| Compound | Symmetry | System | Functional | Remark | Calculated E_gap [eV] |
|---|---|---|---|---|---|
| ordered Mg0.5Zn0.5GeAs2 | Pc, No. 7 | - | HISS | - | 1.65 |
| Na4GaCl5 | C2/m, No. 12 | - | r²SCAN | - | 4.02 |
| SnGeBi2S5 | R3m, No. 160 | - | rVV10 | doubtful: the gap is so narrow that the bands may be crossed or inverted | 0.03 |
| AlSeCl7 | P1, No. 1 | pressure: 6 GPa | HSE06+D3(BJ) | - | 4.00 |
| La2Hf2O5Se2 | I4/mmm | - | HSE06 | - | 2.81 |
| ordered Ge0.125Si0.875 | Cm, No. 8 | -0.8% isotropic strain within the (001) plane | HSE06 | - | 1.01 |
| TlInCd2F4Cl2 | I4mm, No. 107 | pressure: 2 GPa | GW (G0W0@HSE06) | - | 3.97 |
| BaPbSe2 | R-3m, No. 166 | - | HSE06 | - | 2.27 |